Calculated properties

Compound, Symmetry, System, Functional, Remark, Result
ordered Sr₀.₅Ca₀.₅Se, P4/nmm, "Sr on the Ca site, at the defect's most favorable μ limit", r2SCAN+rVV10 with HSE06 band edges, -, formation energy in the 0 charge state with the Fermi level at the valence band maximum -0.03 eV
AgGaSiS₄, I4̄, "Mg replacing Ga, at the defect's most favorable μ limit", r2SCAN with HSE06 band edges, further charges may be stable, formation energy in the +1 charge state with the Fermi level at the valence band maximum 1.68 eV; formation energy in the 0 charge state with the Fermi level at the valence band maximum 1.28 eV; formation energy in the -1 charge state with the Fermi level at the valence band maximum 1.88 eV
Ruddlesden-Popper Ba2ZrO4, I4/mmm, interstitial Zr, DD-RSH-CAM, -, charge-state transition level (+4/+2) referenced to the VBM 4.80 eV; charge-state transition level (+4/+2) under the CBM 1.13 eV
La3CuSnSe7, P63, "(10-10) surface, ending in half a plane of Cu over Se, from the bulk band edges", HSE06, -, CBM depth below vacuum 3.53 eV
ordered Cd₀.₅Zn₀.₅O, Pna2₁, interstitial H atom, DD-RSH-CAM, -, charge-state transition level (+1/0) referenced to the VBM 2.44 eV; charge-state transition level (+1/0) under the CBM 0.02 eV
HfO₂, Pca2₁, Ta replacing Hf neighboring Al replacing Hf, r2SCAN, some electrons of Al_Hf–Ta_Hf(-3) may be the host's own, complex binding energy (energy cost of separating the pair) for Al_Hf⁻¹ + Ta_Hf⁻² → (Al_Hf–Ta_Hf)⁻³ -0.05 eV
K6CdO4, P63mc, "(10-10) surface, ending in K over 2 K", r2SCAN, -, azimuthally averaged tensile surface stress 0.2 N/m
Pr2Mn3Sb4S12, P-1, "(-131) surface, ending in S over PrSb", r2SCAN, 4f levels left out, azimuthally averaged tensile surface stress 0.4 N/m
BaAl4O7, Pmn21, "C on O's site, site 4b at 0.22 0.86 0.33", r2SCAN with HSE06 band edges, -, unpaired-spin count for q = -2 0.00
ferroelectric LiNbO3, R3c, "(10-11) surface, ending in half a plane of O over O and Nb and, on the other side, ending in half a plane of O over Li", r2SCAN, -, mean surface energy γ 1.38 J m⁻²; tensile surface stress averaged over both faces and all in-plane directions -1.0 N/m
ordered Ga₀.₂₅Al₀.₇₅P, P4̄3m, Al vacancy defect, r2SCAN with HSE06 band edges, further charges may be stable, luminescence band width at 300 K for capture of an electron by the defect with charge 0 0.24 eV
HfSnSe₃, P2₁/m, -, r2SCAN+rVV10, -, energy above the hull (EAH) 81 meV/atom; E_coh 4.69 eV/atom; crystallographic density D_x 6.61 g/cm^3; ΔH_f (incl. SOC) -1.032 eV/atom
YWN₃, C2/c, -, r2SCAN, -, formation enthalpy -1.21 eV/atom
Sn₃O₄, P2₁/c, -, HSE06, -, calculated 1L band gap 3.68 eV
apatite-type Sr₅V₃O₁₂F, -, "O vacancy defect, Wyckoff position 6h (0.53, 0.13, 0.25), at the chemical potential limit most favourable to the defect", r2SCAN with HSE06 band edges, further charges may be stable, defect formation energy at mid-gap -0.87 eV
ZnCoPdO₄, Imma, "(101) surface plane, terminated by a half layer of Co, with Zn beneath, from the bulk band edges", r2SCAN, -, IP 4.41 eV